Computed values

1. reaction Ni(tmeda)Cl2(g) + HCHO(g) → Ni(s) + tmeda(g) + CO(g) + 2 HCl(g), tmeda: tetramethylethylenediamine: optB88-vdW//rev-vdW-DF2 (remark: this method missed its lab check, putting depositions too far uphill) reaction energy (electronic) 1.20 eV, reaction free energy at 200 °C with each gas at 1 bar -0.56 eV, reaction free energy at 300 °C with each gas at 1 bar -0.87 eV, reaction free energy at 400 °C with each gas at 1 bar -1.18 eV
2. the reaction Ni(EtCp)2(g) + SiH4(g) → NiSi(s) + 2 cyclo[C(CHCH3)CHCHCHCH](g) + 3 H2(g): rev-vdW-DF2 (remark: this method missed its lab check, putting depositions too far uphill) reaction energy (electronic) 0.22 eV, reaction free energy at 200 °C with each gas at 1 bar -1.98 eV, reaction free energy at 300 °C with each gas at 1 bar -2.37 eV, reaction free energy at 400 °C with each gas at 1 bar -2.76 eV
3. the reaction CoCp2(g) + 1/3 (CH3)2NNH2(g) → Co(s) + 2 CpH(g) + 2/3 HCN(g): optB88-vdW//rev-vdW-DF2 (remark: this method missed its lab check, putting depositions too far uphill) reaction energy (electronic) 0.54 eV, reaction free energy at 200 °C with each gas at 1 bar -0.58 eV, reaction free energy at 300 °C with each gas at 1 bar -0.79 eV, reaction free energy at 400 °C with each gas at 1 bar -0.99 eV
4. reaction Cu(P(CH3)3)Cp(g) + 1/2 H2(g) → Cu(s) + CpH(g) + P(CH3)3(g): r2SCAN+rVV10//rev-vdW-DF2 (remark: this method missed its lab check, putting depositions too far uphill) reaction energy (electronic) -0.31 eV, reaction free energy at 200 °C with each gas at 1 bar -0.62 eV, reaction free energy at 300 °C with each gas at 1 bar -0.68 eV, reaction free energy at 400 °C with each gas at 1 bar -0.74 eV
5. the reaction Ru(CH2CHCHCH2)(PhEt)(g) + 4 HCHO(g) → Ru(s) + 6 C2H2(g) + 4 CO(g) + 6 H2(g), PhEt: ethylbenzene: rev-vdW-DF2 (remark: this method missed its lab check, putting depositions too far uphill) reaction energy (electronic) 15.60 eV, reaction free energy at 200 °C with each gas at 1 bar 6.28 eV, reaction free energy at 300 °C with each gas at 1 bar 4.67 eV, reaction free energy at 400 °C with each gas at 1 bar 3.05 eV
6. reaction Mo((CH3)3CN)2(N(CH3)2)2(g) + 2 SiH2Cl2(g) → MoSi2(s) + 2 CH3C(CH2)CH3(g) + 2 CH3NCH2(g) + 2 H2(g) + N2(g) + 4 HCl(g): rev-vdW-DF2 (remark: this method missed its lab check, putting depositions too far uphill) reaction energy (electronic) 5.34 eV, reaction free energy at 200 °C with each gas at 1 bar -0.78 eV, reaction free energy at 300 °C with each gas at 1 bar -1.88 eV, reaction free energy at 400 °C with each gas at 1 bar -2.99 eV